First-principles data

formula; space group; system; functional; remark; result
barium zinc oxysulfide; Pca2_1; (110) surface plane, slab thickness = 10.2 Å; r²SCAN; -; E_surf 0.48 J/m²
Ru2Al3; I4/mmm; (101) surface plane, slab thickness = 12.0 Å; DFT-LDA; -; work function Φ 4.25 eV
Sc3Zn2Ga; P-3m1; neutral vacancy on the Zn sublattice (VZn), calculated in a cell of 36 atoms; r2SCAN+SOC; -; D(E) averaged from about 0.4 eV below to about 0.4 eV above EF 0.694 states/eV per atom
La3GaSi; P2_1/m; -; HSE; doubtful: it includes the strain energy of another functional's geometry; heat of formation -0.59 eV/atom
Cr4SnSe8; R-3m; neutral vacancy on the Se sublattice (VSe) (site 2 of 2), calculated in a cell of 26 atoms; GGA-PBEsol; doubtful: the cells may differ in a second way, such as a distortion that only some of them made, so their differences needn't come from the stated change; "D(E) averaged from about 0.4 eV below to about 0.4 eV above EF 0.413 states/eV per atom; electron spin polarization in an energy window around EF 64.17 %"
NiCu2Al; I-4m2; neutral vacancy on the Cu sublattice (VCu) (site 1 of 2), calculated in a cell of 32 atoms; r²SCAN; -; "average nearest-neighbor outward relaxation at the defect site -0.030 Å; largest displacement of a host atom 0.105 Å"
Pt3Pd4Au; C2/m; -; r²SCAN; -; "cell parameter a 8.829 Å; unit cell dimension b 3.932 Å; cell length c 7.904 Å"
TiIrCoGe; I-4m2; -; DFT-LDA; -; calculated band gap 0.00 eV
LuFe4Cu3O12; Im-3; neutral O vacancy, 40-atom cell; r²SCAN; doubtful; "average nearest-neighbor outward relaxation at the defect site 0.020 Å; largest displacement of a host atom 0.251 Å"
Na2PdS2; Cmc2_1; O on the S site (OS) (5-fold site), 1 out of 20; r²SCAN; -; substitutional energy 0.12 eV
Fe6Co; -; (11-20)-oriented film, ~10 Å slab cut parallel to the {321} planes of the cubic parent structure; HSE12s; -; work function Φ 4.00 eV
SnGeHf2Br12; C2/m; -; MS0; doubtful: it includes the strain energy of another functional's geometry; mixing energy relative to SnHfBr6 and GeHfBr6 in the C2/m structure 1.326 meV per atom
Ta3CrAl2C2; P3m1; -; HSE; -; D(E) averaged from about 0.4 eV below to about 0.4 eV above EF 0.277 states/eV per atom
La2AgIn3; P3m1; (11-20) surface plane, slab thickness = 7.3 Å; r²SCAN; -; "average nearest-neighbor distance ⟨dNN⟩ 3.038 Å; film thickness (nucleus to nucleus) 5.406 Å; shortest interatomic distance 2.810 Å"
Ta2NbP; -; (010) film, about 14 Å thick (on the ordered crystal's own axes); HSE; -; calculated band gap 0.00 eV
SnSi7Ge8; P3m1; -; GFN1-xTB (tight binding); -; incompressibility 75 GPa
Nb2W4Mo3; P-3m1; neutral Nb-on-Mo antisite (next to 8 W), 36-atom cell; SOGGA; -; D(E) averaged from about 0.4 eV below to about 0.4 eV above EF 0.482 states/eV per atom
NiSnSb; R-3m; -; GGA-PBEsol; -; "D(E) averaged from about 0.4 eV below to about 0.4 eV above EF 0.507 states/eV per atom; Hill shear modulus 17.32 GPa; Hill-averaged Young's modulus 49.01 GPa; C11 118.5 GPa; C12 79.63 GPa; C13 90.89 GPa"
CaLaAgTe3; P21/m; -; HISS+SOC; -; conduction-band effective mass 0.36 m₀
TiAg2; P6/mmm; -; r²SCAN; -; heat of formation 0.11 eV/atom
MgSc2Ir; P4/mmm; -; HSE03; -; calculated band gap 0.00 eV
CaNi4Ga8; C2/m; Cd on the Ga site (CdGa) (site 3 of 4), 1 out of 16; N12; -; D(E) averaged from about 0.4 eV below to about 0.4 eV above EF 0.390 states/eV per atom
TiMoSe4; Cm; two-dimensional structure, layer count 4; r2SCAN+D3(BJ); -; work function Φ 5.83 eV
Sc3PtZn3Si2; P31m; neutral vacancy on the Sc sublattice (VSc), vs. pure elements, 27 atoms/cell; r²SCAN; -; formation enthalpy 3.79 eV